{"formula": "Au2InSn", "sg": "Pmmn", "case": "started as P21/m", "xc": "optB88-vdW", "remark": "doubtful: it includes the strain energy of another functional's geometry", "energy difference ΔE with respect to the Pmmn phase [meV per atom]": -0.020}
{"formula": "MoCu3", "sg": "P6_3/mmc, No. 194", "xc": "optB88-vdW", "remark": "doubtful: it includes the strain energy of another functional's geometry", "energy difference ΔE with respect to the Pmmn phase [meV per atom]": 1.02}
{"formula": "MoNi3", "sg": "P63/mmc", "xc": "EAM (force field)", "energy difference ΔE with respect to the Pmmn phase [meV per atom]": 23.23}
{"formula": "Au3Cu", "sg": "P2_1/m, No. 11", "xc": "LDA", "remark": "doubtful: it includes the strain energy of another functional's geometry", "energy difference ΔE with respect to the Pmmn phase [meV per atom]": -5.02}
{"formula": "Cu2InSn", "sg": "Pmc2_1, No. 26", "xc": "r²SCAN", "energy difference ΔE with respect to the Pmmn phase [meV per atom]": 53.92}
{"formula": "Cu3Pb", "sg": "I4/mmm, No. 139", "xc": "PET-OMat-S (machine-learned potential)", "energy difference ΔE with respect to the Pmmn phase [meV per atom]": 88.15}
{"formula": "Au3Ge", "sg": "I4/mmm, No. 139", "xc": "PET-OMat-S (machine-learned potential)", "energy difference ΔE with respect to the Pmmn phase [meV per atom]": 9.11}
{"formula": "RhPd3", "sg": "Pmmm, No. 47", "xc": "HSE06", "remark": "doubtful: it includes the strain energy of another functional's geometry", "energy difference ΔE with respect to the Pmmn phase [meV per atom]": -37.64}
{"formula": "PtCu", "sg": "C2/m, No. 12", "xc": "RPA@r²SCAN", "energy difference ΔE with respect to the Pmmn phase [meV per atom]": -20.38}